Formula & Space group & Functional & Remark & Most negative phonon frequency [cm⁻¹] & ω$_{max}$ [cm⁻¹] & Maximum longitudinal phonon frequency at the Gamma point [cm⁻¹] \\
\hline
Ga$_2$Si$_2$O$_7$ & C2/m & DFT-r2SCAN & has imaginary modes & -81 & 1302 & 1302 \\